r2SCAN predicts that a V(Ti)⁰ center in cubic TiMoIr₆ in Fm-3m has a change of the net moment by a vacancy of 0.00 μB. r2SCAN predicts that orthorhombic AgTaS₃ in Cmcm has a formation energy of -0.80 eV/atom.